DFT results

Mg2B25 (P-4n2)
functional: r²SCAN
vibrational free energy (50 K): 124 meV/atom
vibrational free energy (100 K): 124 meV/atom
vibrational free energy (200 K): 122 meV/atom
vibrational free energy (298 K): 117 meV/atom
vibrational free energy (600 K): 78 meV/atom
vibrational free energy (1000 K): -21 meV/atom

La4YN5 (#79)
functional: r²SCAN
vibrational free energy (50 K): 41 meV/atom
vibrational free energy (100 K): 38 meV/atom
vibrational free energy (200 K): 23 meV/atom
vibrational free energy (298 K): -2 meV/atom
vibrational free energy (600 K): -120 meV/atom
vibrational free energy (1000 K): -334 meV/atom

K2PdS2 (#71)
functional: r²SCAN
vibrational free energy (50 K): 30 meV/atom
vibrational free energy (100 K): 26 meV/atom
vibrational free energy (200 K): 6 meV/atom
vibrational free energy (298 K): -25 meV/atom
vibrational free energy (600 K): -162 meV/atom
vibrational free energy (1000 K): -403 meV/atom

La2Zn6Ge3 (#189)
functional: r²SCAN
vibrational free energy (50 K): 24 meV/atom
vibrational free energy (100 K): 20 meV/atom
vibrational free energy (200 K): -3 meV/atom
vibrational free energy (298 K): -38 meV/atom
vibrational free energy (600 K): -187 meV/atom
vibrational free energy (1000 K): -444 meV/atom